Compound	System	Functional	Remark	Result
Ni_4 cluster on the bare buckled-dimer Si(100) surface in its p(2×2) cell	minimum-energy surface-parallel geometry	r2SCAN+rVV10	an atom lies within the surface; the lowest form lies wholly beneath the top layer; the flat form may be barely stable, or a saddle; the flat form isn't level	closest Ni···Ni contact within the cluster 2.48 Å; min. distance to a surface silicon atom 2.24 Å; q_B(cluster) -1.58 e; Σm_Hirshfeld over the cluster atoms (spin only) 0.0 μB; E_adh (vs. isolated cluster at its as-adsorbed geometry, positive if bound) 14.77 eV
3-atom Ni nanocluster on the (101) face of α-cristobalite SiO2 carrying 2.4 Me3SiO groups/nm² and 2.4 OH groups/nm²	minimum-energy surface-parallel geometry	r2SCAN+rVV10	an atom lies within the surface	closest Ni···Ni contact within the cluster 2.20 Å; min. distance to a surface hydrogen atom 1.82 Å; q_B(cluster) 0.27 e; Σm_Hirshfeld over the cluster atoms (spin only) 2.1 μB; E_adh (vs. isolated cluster at its as-adsorbed geometry, positive if bound) 2.53 eV